DFT results

compound	system	method	shortest As–O interatomic distance [angstrom]	radial force constant of the shortest As–O pair [eV/Å²]	d_As–Ga (2 nearest Ga) [angstrom]	As–Ga stretching force constant for the 2 nearest Ga neighbors [eV/Å²]	As–Ga distance (3rd nearest Ga atom) [angstrom]	As–Ga bond-stretching force constant k (3rd closest Ga atom) [eV/Å²]
beta-gallium(III) oxide	As_{O} center, 3-fold O site with 2 tetrahedral Ga neighbors, q = +1	HSE	1.91	10.6	2.27	13.6	2.30	12.6